Calculated properties

- O vacancy with 2 Al in place of 2 Hf beside it near the interface of monoclinic HfO2(001) on amorphous SiO2, located in the monoclinic-phase HfO2, 0.7 Å off interface #1: HSE06 (remark: one site in one model) net spin moment (charge state -2) 0.00 μB
- regular Si-Si bond near the SiO2/Si0.5Ge0.5(001) interface with Si0.5Ge0.5 strained to Si, 1.6 Å into the Si0.5Ge0.5 from interface 1, at a site bonded to 1 Ge + 1 O + 2 Si: HSE06 (remark: one site in one model) net spin moment (charge state +1) 1 μB, shortest distance across the vacancy, Si-Si (charge state +1) 2.69 Å, largest Hirshfeld spin of one atom, on Si (charge state +1) 0.39 μB